Simulation summary

compound & method & remark & Gibbs free energy change on adsorption (harmonic) at 200 °C and 10 Pa [eV] & Gibbs free energy change on adsorption (harmonic) at 300 °C and 10 Pa [eV] & Gibbs free energy change on adsorption (harmonic) at 400 °C and 10 Pa [eV] \\
\hline
MoO2Br adsorbed on Mo(111) & rev-vdW-DF2 & this method missed its lab check on binding energies & -5.48 & -5.18 & -4.87 \\